Computed values

At the DFT (r2SCAN) level, MoNb2O8 (space group P1) shows an average net Bader charge per Nb atom of 2.88 e, an average net Bader charge per Mo atom of 2.89 e and an average net Bader charge per O atom of -1.08 e.
At the DFT (r2SCAN) level, ZnIrYLa (space group F-43m) shows an average net Bader charge per La atom of 1.30 e, an average net Bader charge per Y atom of 1.61 e, an average net Bader charge per Ir atom of -2.16 e and an average net Bader charge per Zn atom of -0.75 e.